orthorhombic NbV2Ge [Ama2], keeping the NbV2Si lattice | DFT (r2SCAN) | bulk modulus 215 GPa
rhombohedral LuSiO [R-3m] | DFT (r2SCAN) | energy of formation -2.34 eV/atom